DFT results

| formula | symmetry | theory | result |
|---|---|---|---|
| CaZn(TeO₃)₂ | #15 | r2SCAN+rVV10 | modulus of elasticity in shear 15.5 GPa; Young's modulus 39.8 GPa; Poisson's ratio 0.29; crystallographic density Dx 4.50 g cm⁻³; bulk modulus under hydrostatic loading 24.4 GPa; universal anisotropic index 2.2 |
| RbCuCl₂F | #140 | r2SCAN+U | site-averaged Cu spin moment (incl. induced contributions) 1 μB |